Within r2SCAN + SOC, rubidium tetrachloropalladate in P4/mmm is found to have a r2SCAN band gap with spin-orbit coupling of 1.79 eV. Within r2SCAN + SOC, Na6VO5Br in F-43m is found to have a r2SCAN band gap with spin-orbit coupling of 3.03 eV.